Within r2SCAN+U, tetragonal MnPtSnO$_6$ (P4$_2$nm, No. 102) (T = 300 K) is found to have a cubic forces at classical thermal displacements percent of harmonic of 13, a four phonon percent of heat carrying phonons scattering of 10 and a tunnelling percent of conductivity of 2. monoclinic Pd$_2$Cu$_5$Au$_5$ (C2/m, No. 12) was studied in r²SCAN, where its field gradient's asymmetry (Pd) equals 0.22. Y4ZnGe3 (Pmm2) was studied in r²SCAN, where its states at Fermi level equals 0.48 per eV per atom and its unenhanced Sommerfeld coefficient equals 9.04 mJ/(mol K²). Within r²SCAN, tetragonal Zr$_3$Fe$_2$Rh (P4/mmm, No. 123) is found to have a universal anisotropy index of 0.40. The 193Ir Mössbauer resonance in tetragonal ScCrIr$_4$Ga$_2$ (P4/mmm, No. 123) was studied in r²SCAN, where its quadrupole splitting (Ir) equals 2.21 mm/s, its field gradient Vzz (Ir) equals 14.3 ×10²¹ V/m² and its field gradient's asymmetry (Ir) equals 0.03. The Sr self-interstitial (Sr$_{\mathrm{i}}$) in orthorhombic SrZrF$_6$ (Cmme, No. 67) was studied in HSE06 (remark: further charges may be stable), where its transition level below conduction band (+1/0) equals 0.91 eV. Within r²SCAN, the 197Au Mössbauer resonance in orthorhombic La$_2$PdAu (Pmc2$_1$, No. 26) is found to have a quadrupole splitting (Au) of -1.80 mm/s, a field gradient Vzz (Au) of -15.6 ×10²¹ V/m² and a field gradient's asymmetry (Au) of 0.72. monoclinic NaTeCl$_6$ (C2/m, No. 12) was studied in r2SCAN+rVV10 shifted to the HSE06 gap, where its theoretical onset above band gap equals 0.08 eV, its onset of direct absorption at 10 per μm equals 0.97 eV, its direct absorption at 589 nm equals 6.2 per μm and its efficiency of an ideal solar cell 0.5 μm thick by direct absorption equals 15.6 %. Within r2SCAN+rVV10 shifted to the HSE06 gap, As4Se2S3 (C2/c) is found to have a direct absorption at 589 nm of 5.8 per μm. Co4Pd2Pt (Cmmm) was studied in r2SCAN + SOC, where its magnetic anisotropy constant equals 0.17 MJ/m³, its magnetic anisotropy energy equals 0.023 meV per magnetic atom and its magnetic anisotropy field equals 0.37 T. cubic Ca$_3$N$_2$ (Ia-3, No. 206) (T = 300 K) was studied in r²SCAN, where its frequency below which heat is carried in 100 nm grains (50%) equals 83 cm-1 and its frequency below which heat is carried in 100 nm grains (90%) equals 201 cm-1. Within HSE06, Ti at the Mo position (Ti$_{\mathrm{Mo}}$) in 2H-MoS$_2$ is found to have a zero phonon line (hole capture at charge -2) of 0.78 eV, a relaxation energy (hole capture at charge -2) of 0.02 eV, an emission peak if radiative (hole capture at charge -2) of 0.77 eV and an emission width at 300 K (hole capture at charge -2) of 0.07 eV. Gd3Ni2Hg2 (Cmmm) was studied in r²SCAN, where its quadrupole coupling size (Hg) equals 116 MHz and its highest NQR line (Hg) equals 58.7 MHz. Within r²SCAN, YCu2O4 (I41/a) is found to have a Neel temperature of 26 K, a mean field temperature of 38 K, a Curie Weiss temperature of 13 K, a fastest magnon speed of 7.0 km/s and a slowest magnon speed of 4.0 km/s. Within HSE06 + SOC, In0.1875Al0.8125N/In0.0625Al0.6875Ga0.25N on GaN(10−10) (remark: the electron barrier from the first layer into the second missed its lab check) is found to have a theoretical first layer's gap of 3.803 eV. FeNi4 (Immm) was studied in r2SCAN + SOC, where its magnetic anisotropy constant equals 0.085 MJ/m³ and its magnetic anisotropy energy equals 0.0057 meV per magnetic atom. As measured, FeNi4 (Fm-3m) has a magnetic anisotropy constant of 0.00015 MJ/m³ (approximate value).